compound; space group; method; result
MnRh2O4; Fd-3m; r²SCAN+U; "electron DOS mass mde 1.4 m0; electron effective density of states (Nc) at room temperature 4.1e+19 cm^-3; separation between the lowest conduction band and the next one of the same spin 0.41 eV; hole effective mass mp* 4.5 m0; hole DOS effective mass 17 m0; hole effective density of states (Nv) at room temperature 1.8e+21 cm^-3"
RbTlS4; P1; r²SCAN+rVV10; "electron DOS mass mde 1.4 m0; electron effective density of states (Nc) at room temperature 4e+19 cm^-3; energy separation to the next conduction band 0.75 eV; hole effective mass mp* 2.3 m0; hole DOS effective mass 6.5 m0; hole effective density of states (Nv) at room temperature 4.1e+20 cm^-3"
Cs2Sb3O(PO4)3; P-1; r2SCAN meta-GGA; "electron DOS mass mde 5.1 m0; electron effective density of states (Nc) at room temperature 2.9e+20 cm^-3; energy separation to the next conduction band 0.01 eV; hole effective mass mp* 7.7 m0; hole DOS effective mass 6.2 m0; hole effective density of states (Nv) at room temperature 3.9e+20 cm^-3"
KBiF6; Ia-3; r2SCAN meta-GGA; "electron DOS mass mde 1.4 m0; electron effective density of states (Nc) at room temperature 4.2e+19 cm^-3; energy separation to the next conduction band 0.36 eV; hole effective mass mp* 20 m0; hole DOS effective mass 12 m0; hole effective density of states (Nv) at room temperature 9.9e+20 cm^-3"
C20H26N4O6; P-1; r²SCAN+rVV10; "electron DOS mass mde 3.7 m0; electron effective density of states (Nc) at room temperature 1.8e+20 cm^-3; energy separation to the next conduction band 0.10 eV; hole effective mass mp* 47 m0; hole DOS effective mass 18 m0; hole effective density of states (Nv) at room temperature 1.9e+21 cm^-3"
SrFe2(SO3)4; P2/m; r²SCAN+U; "electron DOS mass mde 14 m0; electron effective density of states (Nc) at room temperature 1.4e+21 cm^-3; separation between the lowest conduction band and the next one of the same spin 0.05 eV; hole effective mass mp* 5.5 m0; hole DOS effective mass 5.1 m0; hole effective density of states (Nv) at room temperature 2.9e+20 cm^-3"
C6O3N6; P21; r²SCAN+rVV10; "electron DOS mass mde 3.1 m0; electron effective density of states (Nc) at room temperature 1.3e+20 cm^-3; energy separation to the next conduction band 0.02 eV; hole effective mass mp* 7.6 m0; hole DOS effective mass 13 m0; hole effective density of states (Nv) at room temperature 1.1e+21 cm^-3"
RbZnSb; P-6m2; r²SCAN+rVV10; "electron DOS mass mde 0.12 m0; electron effective density of states (Nc) at room temperature 1.1e+18 cm^-3; energy separation to the next conduction band 0.87 eV; hole effective mass mp* 0.36 m0; hole DOS effective mass 1.1 m0; hole effective density of states (Nv) at room temperature 2.8e+19 cm^-3"
KBiSn2F8; P2/m; r²SCAN+rVV10; "electron DOS mass mde 2.1 m0; electron effective density of states (Nc) at room temperature 7.8e+19 cm^-3; energy separation to the next conduction band 0.17 eV; hole effective mass mp* 1.6 m0; hole DOS effective mass 3.7 m0; hole effective density of states (Nv) at room temperature 1.8e+20 cm^-3"
Tb3CuSiS7; P63; r2SCAN meta-GGA; "electron DOS mass mde 1.2 m0; electron effective density of states (Nc) at room temperature 3.4e+19 cm^-3; energy separation to the next conduction band 0.54 eV; hole effective mass mp* 1.5 m0; hole DOS effective mass 2.4 m0; hole effective density of states (Nv) at room temperature 9.5e+19 cm^-3"
K2Li2TiS4; P42/mcm; r2SCAN meta-GGA; "electron DOS mass mde 4.3 m0; electron effective density of states (Nc) at room temperature 2.2e+20 cm^-3; energy separation to the next conduction band 0.00 eV; hole effective mass mp* 1.3 m0; hole DOS effective mass 2.1 m0; hole effective density of states (Nv) at room temperature 7.7e+19 cm^-3"
NaCaAsO4; Pnma; r2SCAN meta-GGA; "electron DOS mass mde 0.49 m0; electron effective density of states (Nc) at room temperature 8.7e+18 cm^-3; energy separation to the next conduction band 1.16 eV; hole effective mass mp* 6.8 m0; hole DOS effective mass 9.3 m0; hole effective density of states (Nv) at room temperature 7.2e+20 cm^-3"